DFT results

Crystal  Theory  Remark  Result
single adsorbed palladium atom on a pseudomorphic palladium double layer supported on Ru(0001)  transition-state theory on PBEsol with r²SCAN+rVV10's prefactor  not checked against measurements; the added element's arrangement is assumed  Γ_hop per path in the easiest direction at 25 °C 2e+10 s⁻¹; Γ_hop per path in the easiest direction at 100 °C 5e+10 s⁻¹
isolated Fe adatom on Cu(111)  transition-state theory on RPBE with r²SCAN+rVV10's prefactor  the same calculation in r2SCAN+rVV10 missed its lab check on barriers; only a scale, as the barrier is under 3 kT  Γ_hop per path in the easiest direction at 25 °C 3.1e+11 s⁻¹; Γ_hop per path in the easiest direction at 100 °C 4.6e+11 s⁻¹; Γ_hop per path in the easiest direction at 250 °C 7.1e+11 s⁻¹; Γ_hop per path in the easiest direction at 400 °C 9.1e+11 s⁻¹
isolated Mo adatom on W(211)  transition-state theory on r²SCAN+rVV10 with PBEsol's prefactor  this method missed its lab check on barriers; the program warned about an electronic state; the slab's magnetism may be an artefact  Γ_hop per path in the easiest direction at 25 °C 0.18 s⁻¹; Γ_hop per path in the easiest direction at 100 °C 83 s⁻¹; Γ_hop per path in the easiest direction at 250 °C 87000 s⁻¹; Γ_hop per path in the easiest direction at 400 °C 4.1e+06 s⁻¹
isolated Cl adatom on Mo(110)  transition-state theory on RPBE with r²SCAN+rVV10's prefactor  the same calculation in r2SCAN+rVV10 missed its lab check on barriers  Γ_hop per path in the easiest direction at 25 °C 1.9e+10 s⁻¹; Γ_hop per path in the easiest direction at 100 °C 5.6e+10 s⁻¹; Γ_hop per path in the easiest direction at 250 °C 1.9e+11 s⁻¹